* GaP, Te_P-H_i complex, charge +1, spin 1/2, about Cs symmetry, nucleus: Te with 4 Ga at 2.62 to 2.66 Å and 1 H at 2.64 Å, part of the defect, 5.98 Å from the atom with the most spin: HSE06 (remark: this charge is never the stable one; the isotropic part lacks core polarization; in a test radical the isotropic part was over 25% off the all-electron value) Fermi contact hyperfine coupling of ¹²⁵Te 10.2 MHz, anisotropic ¹²⁵Te hyperfine constant b (A∥ = a + 2b) -6.00 MHz
* isolated GaN(0001) slab of 10 cation planes built from the P6_3mc wurtzite phase, 2×2 cell, with 3 × (OH⁻ added on the positive face and H⁺ added on the negative face) per 35 Å² cell: one-shot HSE06 on r2SCAN+rVV10 orbitals and geometries (remark: not checked against measurements) surface energy (mean of both faces, relative to the crystal and free H2O at 0 K) 0.29 J/m², energy with respect to bulk wurtzite (P63mc) and gas-phase H2O at 0 K 32.3 meV per cation
* Li on Cu's site in amorphous Cu50Zr50, mean over sites: PBEsol on r2SCAN geometries (remark: not checked against measurements; a learned potential made the glass; only 1 site gave a value; sites were chosen for an easy hop of the host's atom) energy gained on bringing a Cu vacancy from far away to a neighbouring site 0.06 eV
* OsAl [Pm-3m], antisite disorder, long-range order parameter 0.75, where 1 is ordered and 0 random, begun with parallel moments: LDA on PBEsol geometries (remark: relaxed without spin) DOS at E_F 0.56 states/(eV atom), per-atom energy increase over the pristine crystal 0.114 eV/atom
* hydroxylated monoclinic HfO2(-111), with 2.3 terminal OH, 2.3 bridging OH and 2.3 H2O per nm², reaction O-H* + InMe3 → O-InMe2* + CH4 (first ligand exchange), 1.31 nm² cell: ωB97M-V//r2SCAN+rVV10 (remark: r2SCAN+rVV10 missed its lab check on barriers) transition-state energy relative to the separated reactants -0.36 eV, reverse barrier height with respect to the products in their adsorbed state 2.09 eV
* alpha-quartz SiO2 [P3_221, trigonal], Ge_Si-Na_i complex, charge 0, spin 1/2, about C1 symmetry, nucleus: O with 1 Si at 1.59 Å and 1 Ge at 1.82 Å, 1.82 Å from the atom with the most spin: r2SCAN on HSE06 geometries (remark: this charge is never the stable one; in a test radical the isotropic part was over 25% off the all-electron value) a_iso(¹⁷O) -133 MHz, anisotropic ¹⁷O hyperfine coupling constant b (A∥ = a + 2b) -28.3 MHz
* antipolar Pbca HfO2 with a cation-site Sr fraction of 3.12% and O-site vacancy fractions of 1.56% compensating plus 1.56% uncompensated, stress-free, one quasi-random Hf31SrO62 cell: r2SCAN+rVV10 average volume per cation 33.16 Å^3
* MgO [Fm-3m], F on O's site next to F on O's site, charge 0: r2SCAN (remark: such values missed their lab check, which had only other elements; the frozen core may make Mg's shifts 10 to 20% too large) initial-state chemical shift of the Mg 2p binding energy with respect to the defect-free host, averaged over 2 atoms located 1.5 Å from the center of the defect -0.29 eV, initial-state chemical shift of the Mg 2p binding energy with respect to the defect-free host, averaged over 2 atoms located 2.5 Å from the center of the defect 0.30 eV, initial-state chemical shift of the Mg 2p binding energy with respect to the defect-free host, averaged over 2 atoms located 2.7 Å from the center of the defect 0.28 eV, initial-state chemical shift of the Mg 2p binding energy with respect to the defect-free host, averaged over 4 atoms located 3.5 Å from the center of the defect 0.09 eV
* wurtzite-phase CdS (P6_3mc) with an I concentration of 5.5×10²⁰ cm⁻³ (2.78% of the S sites), periodic array of neutral dopants, at the undoped r2SCAN+rVV10 lattice, no spin-orbit coupling: HSE06 on r2SCAN geometries (remark: not checked against measurements) doped-to-undoped band velocity ratio at the Fermi surface, corrected for supercell band folding 1.01, unfolded spectral weight at the Fermi wave vector k_F 98 %, I-derived fraction of the band at the Fermi level E_F 1.1 %, projection of the pristine host band onto the atom the dopant replaces, at the Fermi surface 1.5 %
* gaseous Ni(CO)2(SMe2), name: dicarbonyl(dimethyl sulfide)nickel: binary-encounter-Bethe (BEB) theory on Hartree-Fock orbitals with an ωB97M-V threshold (remark: not checked against measurements; its ionization threshold is unsure) ionization rate constant K_iz for Maxwellian electrons at T_e = 2 eV 4.9e-16 m³/s
* unsupported 6-cation-layer slab model of the rutile (P42/mnm) GeO2 (100) surface, 2×2 cell, with 3 HF taken up on each face per 51 Å² cell: r2SCAN+rVV10 (remark: not checked against measurements; sensitive to the arrangement of H) mean metal–ligand bond distance ⟨d⟩ in metal layer 1 numbered from the termination with the higher vacuum level 1.864 Å, mean metal–ligand bond distance ⟨d⟩ in metal layer 2 numbered from the termination with the higher vacuum level 1.885 Å, mean metal–ligand bond distance ⟨d⟩ in metal layer 3 numbered from the termination with the higher vacuum level 1.886 Å, mean metal–ligand bond distance ⟨d⟩ in metal layer 4 numbered from the termination with the higher vacuum level 1.886 Å, mean metal–ligand bond distance ⟨d⟩ in metal layer 5 numbered from the termination with the higher vacuum level 1.885 Å, mean metal–ligand bond distance ⟨d⟩ in metal layer 6 numbered from the termination with the higher vacuum level 1.864 Å
* t-Hf0.5Zr0.5O2:Pr (P42/nmc) with 18.8% Pr on the cation sublattice and 4.69% charge-compensating V_O on the O sublattice, stress-free, one quasi-random Hf13Zr13Pr6O61 cell: r2SCAN (remark: not checked against measurements; the tetragonal cell is distorted, and is tetragonal only on average; the cell is held, and may deform if free; nearer to cubic than to tetragonal) ε_∞ (mean) 4.75
* Ge4SeS3 [P-1, triclinic], point defect In_Ge, an ordered alloy, on the 2i site with 3 S neighbours at a mean 2.44 Å, with the pure elements as reservoirs: r2SCAN+rVV10 with HSE06 band edges (remark: not checked against measurements) defect formation enthalpy with the Fermi energy at midgap -0.45 eV, lowest-formation-energy charge state at midgap -1 e
* bare Si0.5Ge0.5(100), with buckled dimers (p(2×2)), Hf atom (in C9H17HfN2; bonded to 2 N and 5 C, and to Ge of the surface) of reacted HfCp(NMe2)3 (split into C9H17HfN2 (on Ge) and C2H6N (on Si)), coverage 0.82 per nm²: PBEsol ΔSCF on r2SCAN+rVV10 geometries (remark: its lab check passed, but had no case like this; one random arrangement of the alloy; its calibration, in a metal, may not carry over; other products may be lower; less sure for a transition metal in a compound) Hf 4f7/2 BE (vs. E_vac of the adsorbate-free surface, one-point calibration to experiment) 20.18 eV
* CoSi2(110), Co/Si-terminated: SiH2SiH2* → 2 SiH2*: harmonic transition-state theory on optB88-vdW//rev-vdW-DF2 (remark: the same calculation in rev-vdW-DF2 missed its lab check on barriers; the saddle has no imaginary mode on a rigid slab; the barrier may be far too high, as the path may not begin at the reactant's lowest pose) lg(k_fwd/s⁻¹) at 200 °C 4.4, lg(k_fwd/s⁻¹) at 300 °C 6.0, lg(k_fwd/s⁻¹) at 400 °C 7.1, log10(k_rev/s⁻¹) at 300 °C, per site at unit coverages 10.1
* amorphous ternary oxide containing indium and gallium in a mole ratio of 1 to 5, In atom (bonded to 6 O; 4.00 Å from the defect) at interstitial H (charge +1; as a hydroxyl; nearest metals Ga at 2.3 Å, Ga at 2.5 Å, In at 2.8 Å, Ga at 2.8 Å and In at 3.3 Å): r2SCAN (remark: such values missed their lab check, which had only other elements; a learned potential made the glass; includes a lasting rearrangement of the glass) QCC C_Q for In-115 212 MHz, η_Q 0.82
* amorphous Ga-Zn oxide (Ga:Zn = 2:1), Ga atom (neighbours O at 1.86, 1.87, 1.87 and 1.88 Å; nearest metal Zn at 2.83 Å; 4.24 Å from the defect) at an O vacancy holding one H (charge 0; as H on metal; the missing O was bonded to 2 Ga and 1 Zn; nearest metals Zn at 1.7 Å, Ga at 1.8 Å, Ga at 2.2 Å, Zn at 3.8 Å and Zn at 3.8 Å): HSE06 on r2SCAN geometries (remark: not checked against measurements; a learned potential made the glass; the structure isn't a minimum in HSE06; it may ionize in a larger cell; this method's Ga and In couplings were 30 to 70% too small in two measured radicals; the isotropic part lacks core polarization; this form is never the stable one in HSE06) isotropic component of the ⁶⁹Ga hyperfine coupling tensor 124 MHz, principal hyperfine parameter A_ii(⁶⁹Ga), smallest by absolute value 121 MHz, intermediate-magnitude principal value of the ⁶⁹Ga hyperfine tensor 121 MHz, largest-magnitude principal component of the gallium-69 hyperfine interaction 130 MHz
* single zinc adatom on the clean (100) surface of silicon with a p(2×2) buckled-dimer reconstruction, unreacted with the surface: PBEsol (remark: the same calculation in r2SCAN+rVV10 missed its lab check) E_bind vs. free atom (> 0 if bound) 1.39 eV
* bare AlAs(110), band of the rock of CH3 bonded to C (mixed with the C-C stretch of CH3 bonded to C; the 3rd highest in wavenumber of 3 such; 3 modes per cell) at the reacting site after the step AsH2C(CH3)3(g) → AsHC(CH3)3* + H* (at two bonded surface atoms (bare Al and bare As)), 1.4 nm² cell: r2SCAN+rVV10 (remark: the product may have lower forms) relative contribution of the named vibration to the band 66 %
* a-Al2O3/a-SiO2 interface with a nearby oxygen vacancy, 6.1 Å into the amorphous SiO2 from interface 1, total charge 0, reaction: among the atoms of Si-Si + H2O, a step that breaks O-H and forms Si-H: HISS (remark: one path at one site in one model; may include a change elsewhere in the stack; the start is hardly a minimum; not checked against measurements) E_IS − E(site⁰) − E(H2O, gas) -0.38 eV
* reaction AlH2(Cp)* → AlH2* + (Cp)* on Al-terminated D023-ZrAl3(110): RPBE//rev-vdW-DF2 E_a from the adsorbed reactant 0.59 eV, TS energy vs. gas-phase reactant -0.97 eV
* additional calcium atom in the amorphous Ga2O3 matrix, Fermi level at mid-gap: r2SCAN+rVV10 on r2SCAN geometries (remark: not checked against measurements; a learned potential made the glass) energetically favored charge state 2 e
* MoOF4 on F-precovered Mo(110) (10.7 F/nm²), 1.12 nm² cell: r2SCAN+rVV10//rev-vdW-DF2 (remark: the same calculation in rev-vdW-DF2 missed its lab check on clean surfaces; the layer rearranges into a higher form than its reference, and a lower one may exist; an adsorbed state may be short-lived; the layer has a lower arrangement that the search missed) adsorption energy ΔE_ads (exothermic negative) -2.99 eV
* gaseous Mn(EtCp)(OH), name: (ethylcyclopentadienyl)(hydroxo)manganese: PBE0-D3(BJ)//ωB97X-D3(BJ) (remark: not checked against measurements) vertical ionisation energy (VIE) 7.62 eV, IP_ad 7.31 eV, vertical electron affinity (VEA) 0.05 eV, adiabatic electron affinity (EA_a) 0.27 eV, negative-ion vertical detachment energy 0.53 eV